formula; space group; case; method; result; experimental value
Li₂PbGe; Fm3̄m, No. 225; -; r2SCAN+rVV10; formation energy -0.22 eV atom⁻¹; -
BiAl2Se4; P4/nnc; -; HSE06; calculated E_g 3.02 eV; -
GaAlGeO₅; C2/m, No. 12; -; HSE06; calculated E_g 5.20 eV; -
NH4GaH3Br; P63mc; -; HSE06+D3; average volume per atom 13.8 A^3/atom; -
Ca₃ErGa₂; Pmc2₁, No. 26; spin polarisation off; r2SCAN; average volume per atom 27.6 A^3/atom; -
BaUO₂Br₆; P1̄, No. 2; -; r2SCAN; calculated E_g 1.46 eV; -
BiSeI; Pnma; -; derived from G₀W₀@r2SCAN (with r2SCAN's spin-orbit coupling added); calculated absolute difference between the G0W0+SOC band gap and 1.7 eV 0.09 eV; -
Ba4PtGa2; P-3m1; wavelength: 633, thickness: 10; r2SCAN, from the optical spectrum; intraband plasma frequency 1.99 eV; -
fcc Pb; -; (111) face; r2SCAN+rVV10; E_vac − E_F 3.64 eV; work function = 4.05 eV (single crystal, (111) face, angle-resolved photoemission)
RbLu₂O₂F₃; Cmmm, No. 65; -; r2SCAN; "ε_∞ 2.76; wavenumber of the lowest optical phonon at the Γ point 54 cm-1; highest Γ-point phonon frequency including LO–TO splitting 621 cm-1"; -
BaPb₂S₃; I4/mmm, No. 139; -; r2SCAN+rVV10; energy relative to competing phases 20 meV atom⁻¹; -
β-MoGe₂; -; -; r2SCAN; electrical resistivity of a square nanowire 8 nm wide at 300 K (r2SCAN) 38.9 micro-ohm cm; -